compound; system; theory; remark; result
Se + Mo system (two neutral atoms in free space); lowest electronic state found, relative to the separate atoms; scalar-relativistic Hartree-Fock; not checked against measurements; "interaction energy (1.3 Å apart) 51.14 eV; interaction energy (1.4 Å apart) 33.32 eV; interaction energy (1.5 Å apart) 21.55 eV; interaction energy (1.6 Å apart) 13.68 eV; interaction energy (1.8 Å apart) 4.861 eV; interaction energy (2 Å apart) 1.071 eV"
gas-phase reaction Hf(CH3)2Cp2 + Si(OH)(CH3)(OSiH3)2 → Hf(OSi(CH3)(OSiH3)2)(CH3)Cp2 + CH4; "second reactant: a molecular model of a silanol beside a methyl; surface modeled: a low-k organosilicate"; ωB97X-D3(BJ); -; "reaction entropy at 298 K and 1 bar -77.3 J/(mol K); zero-point contribution to the reaction enthalpy 4.4 kJ/mol"
gaseous RhI(CO)3; name: tricarbonyliodorhodium; binary-encounter-Bethe (BEB) theory on Hartree-Fock orbitals with an ωB97M-V threshold; "not checked against measurements; Hartree-Fock's electronic state may differ from DFT's"; "total electron-impact ionization cross section at 70 eV 17.4 Å²; total electron-impact ionization cross section at 100 eV 17.1 Å²; total electron-impact ionization cross section at 200 eV 14.0 Å²; total electron-impact ionization cross section at 500 eV 8.47 Å²; total electron-impact ionization cross section at 1000 eV 5.21 Å²"
an extra Ge atom in amorphous Al2O3; mean over cells' lowest sites; DD-PBE0 on r2SCAN geometries; "not checked against measurements; a learned potential made the glass"; "transition level above valence band (+4/+2) 3.07 eV; transition level above valence band (+2/0) 4.87 eV"
the reaction SiHN(C(CH3)(NCH3))(CH3)* → Me-amd* + SiH* on Sc/Si-terminated ScSi(010) (axes c < a < b); Me-amd: N,N'-dimethylacetamidinate; harmonic transition-state theory on optB88-vdW//rev-vdW-DF2; "the same calculation in rev-vdW-DF2 missed its lab check on barriers; the program warned about an electronic state"; "log10 of the forward rate constant in s⁻¹ (200 °C) 12.6; log10 of the forward rate constant in s⁻¹ (300 °C) 12.7; log10 of the forward rate constant in s⁻¹ (400 °C) 12.7; log10 of the backward rate constant in s⁻¹ (300 °C, per site at unit coverages) 1.6"
an isolated pair of neutral Br and Re atoms; lowest electronic state found, relative to the separate atoms; scalar-relativistic PBE0; not checked against measurements; "interaction energy (0.8 Å apart) 540.4 eV; interaction energy (0.9 Å apart) 334.2 eV; interaction energy (1 Å apart) 210.8 eV"
reaction Ir(hfac)* + O* → Ir* + CF3C(O)2CHC(CF3)O* on Ir(211); hfac: hexafluoroacetylacetonate; r2SCAN+rVV10//rev-vdW-DF2; "the same calculation in rev-vdW-DF2 missed its lab check; the barrier may be too low, as DFT didn't follow the whole path; a much lower path may exist"; activation barrier from the separately adsorbed reactants 2.09 eV
gaseous TiCl4(SMe2); name: tetrachloro(dimethyl sulfide)titanium; ωB97M-V//ωB97X-D3(BJ); -; "Ti 3d share of the extra electron's orbital in the relaxed anion 76 %; Cl 3p share of the extra electron's orbital in the relaxed anion 16 %; share of the extra electron's orbital in the relaxed anion that lies outside the free atoms' occupied shells 8 %; root-mean-square radius of the extra electron's orbital in the relaxed anion 1.3 Å"
reactant complex of the gas-phase reaction Ru(C2H5)Cp(CO)2 + HOSiH2OSiH2OH → Ru(OSiH2OSiH2OH)Cp(CO)2 + C2H6; "singlet; second reactant: a molecular model of a pair of neighbouring silanols; surface modeled: silica"; ωB97X-D3(BJ); -; "entropy at 298 K and 1 bar relative to the separated reactants -185.6 J/(mol K); total Hirshfeld charge on the first reactant's atoms 0.05 e"
magnesium- and molybdenum-codoped wurtzite AlN, with 12.5% and 4.17% of cation sites occupied, respectively; stress-free, one quasi-random Al40Mg6Mo2N48 cell; HSE06 hybrid DFT; the same calculation in r2SCAN+rVV10 missed its lab check; electromechanical coupling kt² 10.3 %
a-InGaZnO4; "O atom (bonded to 1 In, 1 Ga and 2 Zn; 2.65 Å from the defect) at an O vacancy (charge 0; the missing O was bonded to 1 In, 1 Ga and 2 Zn; nearest metals In at 1.7 Å, Ga at 1.7 Å, Zn at 2.4 Å, Zn at 2.8 Å and In at 3.6 Å)"; LAK on r2SCAN geometries; "such values missed their lab check; a learned potential made the glass; the sign means little, as η is near 1"; quadrupole coupling C_Q of ¹⁷O -2.76 MHz
gas-phase dissociative ionization e⁻ + TiF4(NCMe) → TiF3(NCMe)⁺ + F + 2 e⁻; NCMe: acetonitrile; PBE0-D3(BJ)//ωB97X-D3(BJ); not checked against measurements; thermochemical threshold energy at 0 K 12.06 eV